## Ge in place of Al at the 180° domain wall on (10-10) in wurtzite AlN, the zigzag inversion boundary IDB*, charge +1, one defect per 185 Å² of wall, wall moving held flat
LDA on r2SCAN+rVV10 geometries results
remark: not checked against measurements
intrinsic domain-wall motion barrier (no defect) for the same wall area: 5.791 eV

## the reaction CHOH* → COH* + H* on Al-terminated RuAl(100)
r2SCAN+rVV10//rev-vdW-DF2 results
remark: not checked against measurements
reaction energy relative to isolated adsorbed species, without coadsorbate interactions: 0.88 eV

## β-Si3N4(0001) with mixed NH2 (6.0 per nm²) and NH (6.0 per nm²) termination, reaction N-BCl2* + NH3 → N-BCl(NH2)* + HCl (co-reactant's ligand exchange; following N-H* + BCl3 → N-BCl2* + HCl; the grafted B is bonded to one NH of the surface), 1.50 nm² slab cell
rev-vdW-DF2//r2SCAN+rVV10 results
remark: not checked against measurements
pre-reaction adsorption energy, negative when bound: -0.81 eV
energy change on going from the separated reactants to the separated products: -0.04 eV
E_rxn with the gaseous product still adsorbed, relative to the separated reactants: -1.13 eV
E_des of the gaseous product: 1.09 eV

## graphite(0001), one impact of a neutral 14 eV Ar atom, incident at 45° from the normal, on a line that passes 1.42 Å from C at the top and 0.43 Å from C at the top, slab at 0 K, depths below the host's highest atom, negative above it
r2SCAN molecular dynamics results
remark: one trajectory, not a mean
projectile's kinetic energy 1.3 fs into the simulation: 14.03 eV
projectile's kinetic energy 9.2 fs into the simulation: 13.86 eV
projectile's kinetic energy 17.2 fs into the simulation: 12.97 eV
projectile's kinetic energy 25.7 fs into the simulation: 10.39 eV
projectile's kinetic energy 31.5 fs into the simulation: 8.26 eV
projectile's kinetic energy 35.7 fs into the simulation: 7.06 eV